Task: estimate the DFT-r2SCAN result for an O atom (bonded to 3 In and 1 Zn; 3.02 Å from the defect) at an O vacancy holding two H (charge +2; as one H on metal and a hydroxyl; the missing O was bonded to 2 In and 1 Zn; nearest metals In at 2.0 Å, In at 2.1 Å, Zn at 2.3 Å, In at 3.2 Å and Zn at 3.3 Å) in amorphous In-Ga-Zn-O (In:Ga:Zn = 5:1:3) (remark: such values missed their lab check; a learned potential made the glass).
Answer: quadrupole coupling C_Q of ¹⁷O -1.36 MHz and field-gradient asymmetry η 0.77

Q: What does ωB97M-V/SMD//B3LYP-D4 give for the aqueous cleavage of the Si-Si bond of SiH2(OH)-SiH2CH3 (a cluster model of carbon-doped silicon) by water (in neat water with 3 additional explicit waters, direct route without adduct formation) (remark: this method missed its lab check)?
A: The Gibbs energy barrier at 25 °C (largest rise from the reactants or any minimum reached first) is 130.1 kJ/mol and the log10 of the Eyring rate per bond in s⁻¹ (25 °C, in pure water) is -10.0.

Task: estimate the harmonic transition-state theory on r²SCAN+rVV10//rev-vdW-DF2 result for the reaction CNH* → CN* + H* on Rh(111) (remark: the same calculation in rev-vdW-DF2 missed its lab check on barriers; the slab's lower magnetic state isn't used).
Answer: log10 of the forward rate constant in s⁻¹ (200 °C) 3.9, log10 of the forward rate constant in s⁻¹ (300 °C) 5.6, log10 of the forward rate constant in s⁻¹ (400 °C) 6.7 and log10 of the backward rate constant in s⁻¹ (300 °C, per site at unit coverages) 5.4

Q: What does r²SCAN-D4/SMD//B3LYP-D4 give for the aqueous SiH(OH)2-GeH3 + HF reaction (Si–Ge cleavage, SiGe cluster model) (explicit solvation by 3 further H2O, 1 mol dm⁻³ etchant, by an associative mechanism) (remark: this method missed its lab check; in ωB97M-V/SMD it lies below a neighboring minimum, so is no barrier from that side)?
A: The Gibbs energy of the third transition state relative to the separated reactants (H transfer, 25 °C) is 17.4 kJ/mol.

Task: estimate the r²SCAN+rVV10 result for the tetragonal P42/nmc phase of HfO2 with Y on 6.25% of the cation sublattice, 1.56% of O sites vacant for charge compensation and a further 1.56% vacant without compensation (no applied stress, one SQS realization with cell contents Hf30Y2O62) (remark: the tetragonal cell is distorted, and is tetragonal only on average; the atoms moved further after the cell was relaxed, which leaves some stress).
Answer: density 10.224 g/cm³ and effective polar phonon frequency 234 cm-1

Q: What does rev-vdW-DF2 give for gaseous IrC5H3N2O2, the monomer of Ir2(C3H3N2)2(CO)4 (C3H3N2 has SMILES c1cn[n-]c1) (from the crystal with space group Pnma, 4 formula units per primitive cell, hypothetical packing copied from the Rh analogue)?
A: The dipole moment is 3.49 D.

Task: estimate the PBEsol on HSE06 geometries result for the C self-interstitial in zincblende SiC (3C polytype, charge +1, spin 1/2, about D2 symmetry).
Answer: net spin on all the C atoms 0.79 electrons and net spin on all the Si atoms 0.21 electrons

Q: What does DFT-r2SCAN give for 4H-SiC (space group P6₃mc) in which Sn replaces 2.08% of the C atoms (1.0×10²¹ cm⁻³) (neutral impurity under periodic boundary conditions, hexagonal-layer site surrounded by 4 Si, site-symmetry group 3m, cell held at the undoped r2SCAN lattice, without spin-orbit coupling) (remark: not checked against measurements; another form is close in energy, and other methods may prefer it)?
A: The number of free carriers per dopant in the host's bands is 0.00.

Task: estimate the DFT-r2SCAN result for cleavage fracture along a (10-10) sheet of H_i defects in AlN (space group P63mc) (wurtzite, 1.62 H atoms/nm² (1 per 4 primitive surface cells), charge-neutral supercell, cleaved across an interlayer spacing of 1.79 Å, both faces terminated by Al and N, H at the relaxed surface after cleavage).
Answer: Bader charge of H 0.38 e, shortest H-N distance 1.021 Å, height of H above the outermost host atom 0.84 Å and magnetic moment of H 0.00 μB

Q: What does ωB97M-V//r²SCAN+rVV10 give for BuPO3H2 adsorbed on Si(100)-(2×1), with one OH and one H on each dimer, and every OH on the same side of the row (molecular adsorption, coverage 0.42 nm⁻²) (remark: not checked against measurements)?
A: The adsorption energy (negative if bound) is -1.19 eV.

Task: estimate the ωB97M-V//ωB97X-D3(BJ) result for the protonolysis reaction TaBr5(g) + HCl(g) → TaBr4Cl(g) + HBr(g).
Answer: Eckart tunneling factor at the highest transition state (100 °C) 1.2, Eckart tunneling factor at the highest transition state (200 °C) 1.1, Eckart tunneling factor at the highest transition state (300 °C) 1.1 and Eckart tunneling factor at the highest transition state (400 °C) 1.1

Task: estimate the r²SCAN with semicore states result for a Ga atom (bonded to 5 O at 1.87 to 2.32 Å) in non-crystalline In-Ga oxide of metal composition In:Ga = 2:1 (quenched structure 2, no defects) (remark: such values missed their lab check; a learned potential made the glass).
Answer: quadrupole coupling C_Q of ⁷¹Ga 24.3 MHz

Task: estimate the DFT-r2SCAN result for an O vacancy near the interface of SiO2 on polar 4H-SiC surfaces (0.9 Å inside the amorphous SiO2 layer from interface 1, which it forms with the Si face ((0001)) of 4H-SiC, at a site with 2 bonds to Si) (remark: one site in one model; the same calculation in HSE06 missed its lab check).
Answer: effective correlation energy U (charge +1) -0.87 eV

Task: estimate the DFT-r2SCAN result for W at the Al position in cubic AlP (q = +1, 2 unpaired spins).
Answer: displacement of W from the lattice site 0.00 Å

Q: What does HISS give for an interstitial N2 in amorphous InGaZnO_x (In:Ga:Zn = 1:1:2) (at a void-edge site hosting molecular N2 at q = 0, neither N coordinated to a metal, EF = EC, N2 gas reference) (remark: a learned potential made the glass; not checked against measurements; without dispersion; one site in one model)?
A: The formation energy (charge 0) is 0.55 eV.

Q: What does DFT-PBEsol give for the asymmetric 61.9° grain boundary (1 -5 5)/(-7 -1 1) (Σ17) in CsCl-type RhAl (remark: not checked against measurements)?
A: The grain boundary energy is 1.76 J/m².

Q: What does RPBE//rev-vdW-DF2 give for the reaction Al(CH2CHCH2)(N(CH3)2)* → Al(N(CH3)2)* + CH2CHCH2* on Al/Ir-terminated IrAl(110)?
A: The activation barrier from the adsorbed reactant is 0.28 eV.

Task: estimate the DFT-PBEsol result for O atoms randomly occupying interstitial sites in NbSi2 (space group P6222) (N_defects/N_sites = 3.2/100).
Answer: shortest distance from O to the nearest O 2.39 Å, shortest distance from O to the nearest Nb 2.04 Å, shortest distance from O to the nearest Si 1.65 Å, shortest distance from Nb to the nearest Nb 3.08 Å, shortest distance from Nb to the nearest Si 2.34 Å and shortest distance from Si to the nearest Si 2.33 Å

Q: What does CCSD(T)//ωB97X-D3(BJ) give for gaseous Rh(CO)(NO) (name: carbonyl(nitrosyl)rhodium) (remark: not checked against measurements)?
A: The vertical electron affinity is 0.58 eV, the adiabatic electron affinity is 0.96 eV and the anion vertical detachment energy is 1.56 eV.

Task: estimate the DFT-HSE06 result for cation-codoped polar orthorhombic ZrO2 containing Sr (3.12% of cation sites) and W (3.12% of cation sites) (0 GPa, Zr30SrWO64 quasirandom supercell, single configuration, single domain, 1-axis on the long axis, 3-axis on the polarization vector as defined from cubic fluorite) (remark: not checked against measurements).
Answer: piezoelectric constant d33 -2.5 pm/V, piezoelectric constant d31 -11.1 pm/V, piezoelectric constant d32 -2.1 pm/V, piezoelectric constant d15 -7.1 pm/V, piezoelectric constant d24 7.3 pm/V and piezoelectric constant d33,f of a clamped film (along c) -5.21 pm/V

Task: estimate the r²SCAN+rVV10 on rev-vdW-DF2 geometries result for an ordered monolayer of the phosphonic acid C12H27O3P (R-PO(OH)2 → RPO3H* + ½ H2, R = dodecyl) on bare (110)-oriented tantalum surface (molecules packed at 4.35 per nm², 1 to a cell) (remark: this kind of calculation missed its lab check; such changes were mostly too negative).
Answer: change in work function on coating -2.66 eV

Task: estimate the transition-state theory with Eckart tunneling on CCSD(T)//ωB97X-D3(BJ) result for the silylation channel of the gas-phase IrCl(CO)3 + SiH4 reaction leading to Ir(SiH3)(CO)3 + HCl (remark: not checked against measurements; its basis overbinds saddles with such heavy atoms, so the barrier is probably too low).
Answer: log10 of the rate constant in cm³ molecule⁻¹ s⁻¹ (100 °C, high-pressure limit) -22.9, log10 of the rate constant in cm³ molecule⁻¹ s⁻¹ (200 °C, high-pressure limit) -20.8, log10 of the rate constant in cm³ molecule⁻¹ s⁻¹ (300 °C, high-pressure limit) -19.4 and log10 of the rate constant in cm³ molecule⁻¹ s⁻¹ (400 °C, high-pressure limit) -18.4

Task: estimate the DFT-r2SCAN result for an Sb atom inserted into amorphous SiO2 (total charge +2, EF halfway between the band edges, sample mean over cells with the metal at each cell's lowest-energy site) (remark: not checked against measurements; a learned potential made the glass).
Answer: solution energy (against bulk Sb) 4.83 eV and solution energy (against a free Sb atom) 2.29 eV

Q: What does r²SCAN+rVV10 give for the etch step *ReBr + *Br → ReBr2(g) (the Re is an adatom, and takes Br from the terrace) on Re(0001) with its terrace covered by 1.0 Br per nm² (1.05 nm^2 surface supercell) (remark: not checked against measurements; a higher saddle may lie on the way; the open-shell product is less sure)?
A: The overall barrier (largest rise from any state to a later one, desorption included) is 6.33 eV.

Task: estimate the DFT-r2SCAN result for an In atom (bonded to 4 O at 2.02 to 2.09 Å) in amorphous In-Ga-Zn-O (In:Ga:Zn = 4:1:1) (quenched structure 4, no defects) (remark: such values missed their lab check, which had only other elements; a learned potential made the glass).
Answer: quadrupole coupling C_Q of ¹¹⁵In -149 MHz and field-gradient asymmetry η 0.61

Task: estimate the DFT-r2SCAN result for migration of the Ni interstitial in beta-Ga2O3 (space group C2/m) (path: the lowest for long-range travel along one line, charge +2) (remark: a rival form or path lies close; the supercell may bias an open shell's anisotropy; not checked against measurements).
Answer: lowest principal value of the saddle's elastic dipole less the ground state's orientation average (positive if it expands the crystal) -15.0 eV, middle principal value of the saddle's elastic dipole less the ground state's orientation average (positive if it expands the crystal) -6.1 eV and highest principal value of the saddle's elastic dipole less the ground state's orientation average (positive if it expands the crystal) 5.0 eV

Task: estimate the DFT-r2SCAN result for a N interstitial in InGaZnO4 (space group P2/m) (ordered cation arrangement, most stable geometry at each charge q) (remark: the supercell may bias an open shell's anisotropy; not checked against measurements).
Answer: slope of the formation energy with tensile biaxial strain in the (001) plane (charge +2, Fermi level at the valence band top) 31 meV/% and slope of the formation energy with tensile strain under uniaxial stress along [100] (charge +2, Fermi level at the valence band top) -81 meV/%

Q: What does PBEsol on rescaled r²SCAN geometries give for the H–vacancy complex in Cu (space group Fm-3m) (vacancies in thermal equilibrium, H2 partial pressure of 1 bar, neglecting compound formation) (remark: not checked against measurements)?
A: The log10 of the solubility in H atoms per host atom (100 °C) is -19.2, the log10 of the solubility in H atoms per host atom (400 °C) is -11.8 and the log10 of the solubility in H atoms per host atom (800 °C) is -8.3.

Task: estimate the DFT-r2SCAN result for an H atom (neighbours Zn at 1.72 Å (which has 5 O), Ga at 1.95 Å (4 O); nearest O at 2.28 and 2.29 Å) with the most spin in its sphere at interstitial H (charge 0; as H on metal; nearest metals Zn at 1.7 Å, Ga at 1.9 Å, Ga at 2.7 Å, Zn at 2.9 Å and Ga at 2.9 Å) in non-crystalline Ga-Zn oxide of metal composition Ga:Zn = 1:2 (remark: a learned potential made the glass; the structure isn't a minimum in HSE06; this form is never the stable one in HSE06).
Answer: net s spin on the atom (in its PAW sphere) 0.224 electrons

Q: What does PBEsol ΔSCF on r²SCAN+rVV10 geometries give for a Co atom (bonded to H and 2 C, and to 2 Si and Ti of the surface) of intact adsorbed CoCp2 on clean C54-TiSi2(001) (areal coverage of 0.64 per square nanometer) (remark: its lab check passed, but had no case like this; the thin slab distorts; the surface is metastable, as it has a lower form; partly dissociated, with a bond stretched by over 18%; its calibration, in a metal, may not carry over; less sure for a transition metal in a compound)?
A: The core-level Co 2p3/2 binding energy (from the Fermi level, calibrated to one measured line) is 778.14 eV.

Q: What does ωB97M-V/SMD//B3LYP-D4 give for the first intermediate in the aqueous cleavage of the Si-N bond of Si(OPO(OH)2)(OH)2-NHSiH3 (a cluster model of nitride in phosphoric acid) by water (3 further explicit waters, in pure water, associative path; at this point: adduct)?
A: The Si-N Wiberg bond order (bond to the leaving group) is 0.46, the intrinsic atomic orbital charge on the central Si is 1.86 e and the intrinsic atomic orbital charge on the leaving N is -0.93 e.

Task: estimate the transition-state theory with Eckart tunneling on PW6B95-D3(BJ)//ωB97X-D3(BJ) result for the ligand redistribution RhCl(CO)2(g) + BH3(g) → RhH(CO)2(g) + BH2Cl(g) (remark: not checked against measurements; in ωB97M-V at 300 °C it's limited by collisions, so only an upper bound; overstated, as the saddle lies below the reactants; the pair may be trapped as a complex).
Answer: log10 of the rate constant in cm³ molecule⁻¹ s⁻¹ (100 °C, high-pressure limit) -9.2, log10 of the rate constant in cm³ molecule⁻¹ s⁻¹ (200 °C, high-pressure limit) -9.2, log10 of the rate constant in cm³ molecule⁻¹ s⁻¹ (300 °C, high-pressure limit) -9.1 and log10 of the rate constant in cm³ molecule⁻¹ s⁻¹ (400 °C, high-pressure limit) -9.1